The (110) surface of Nb5W4 (I4/mmm) (13.7 Å film) was studied in DFT (r2SCAN), where its WF equals 4.63 eV.

FeB-type TiSi was studied in HISS, where its DOS within ~0.4 eV of E_F equals 0.231 states/eV per atom.

A neutral C interstitial in W4Ir5Zn (P4/mmm) (40-atom cell) was studied in DFT (r2SCAN), where its DOS within ~0.4 eV of E_F equals 0.429 states/eV per atom.

a (11-20)-oriented LaPdSi surface (P63/mmc, No. 194) (slab thickness = 6.3 Å) was studied in DFT (r2SCAN), where its WF equals 3.46 eV.

Within DD-PBE0, silicon-site tungsten in In2Si2O7 (C2/m, No. 12) (on 1 of 6 sublattice sites) (remark: doubtful: the result may have an error that comes from the set-up or the analysis) is found to have a maximum site-projected spin moment of 0.911 μB.

Within AM05, Pt6Al8Si (R-3, No. 148) is found to have a DOS within ~0.4 eV of E_F of 0.183 states/eV per atom.

A neutral Zn-on-Mg antisite in MgAu2ZnAl (P3m1) (30-atom cell, from the pure elements) was studied in WC (remark: doubtful: it includes the strain energy of another functional's geometry), where its formation energy equals 0.74 eV.

Within DFT-PBEsol, calcium-site cadmium in CaMgY2 (P4mm, No. 99) (on 1 of 8 sublattice sites) is found to have a ΔE_sub of -0.33 eV.